Computed values

UPt2B (space group P6222) by DFT (r2SCAN) (remark: the crystal is unstable) => energy liberated by reaction with solid H2O 2.15 eV per molecule
Ac4Te5Se (space group P21/m) by r2SCAN+rVV10 => calculated bandgap 0.75 eV